Simulation summary

According to DFT (PBE), RuRhNi₂Al₄ (R3̄m, #166) has a volume of 13 Å3/atom.

At the PET-MAD-S 1.6 (machine-learned potential) level, W₇Re (P4̄m2, #115) shows a lowest Γ-point phonon frequency excluding acoustic modes (imaginary reported as negative) of 96.34 1/cm.